Within r2SCAN on HSE06 geometries, the (N_{O}–C_{O}) defect complex in m-ZrO₂ (charge 0, spin 1/2, on the O site with 4 Zr at a mean 2.21 Å and the O site with 3 Zr at a mean 2.09 Å, about C1 symmetry, nucleus: Zr with 5 O at 2.05 to 2.20 Å, 1 N at 2.11 Å and 1 C at 2.17 Å, 2.11 Å from the atom with the most spin) (remark: this charge is never the stable one; the isotropic part lacks core polarization; in a test radical the isotropic part was over 25% off the all-electron value) is found to have an axial hyperfine parameter b of ⁹¹Zr (defined by A∥ = a + 2b) of 0.64 MHz.